Calculated properties

Crystal  Case  Method  Remark  Result
beta-Si3N4 (10-10) (clean surface)  surface N atom (bonded to 3 Si; 2.0 Å below the adsorbate-free surface's top heavy atom) beside reacted ZrCl4 (split into Cl2Zr (on N and Si) and 2 × Cl (on Si)), adsorption density 0.76 nm⁻²  r2SCAN+rVV10  other products may be lower  distance from N to its nearest bonded Si neighbour 1.75 Å; longest N-Si bond distance 1.78 Å
non-crystalline In–Ga–Zn oxide with [In]:[Ga]:[Zn] = 1:3:2  O atom (bonded to 1 Ga and 3 Zn; 2.84 Å from the defect) at an O vacancy (charge 0; the missing O was bonded to 2 Ga and 2 Zn; nearest metals Zn at 1.5 Å, Ga at 1.5 Å, Zn at 2.3 Å, Ga at 2.3 Å and Ga at 3.5 Å)  r2SCAN meta-GGA  such values missed their lab check; a learned potential made the glass  oxygen-17 quadrupolar coupling C_Q 2.66 MHz; electric field gradient asymmetry parameter 0.78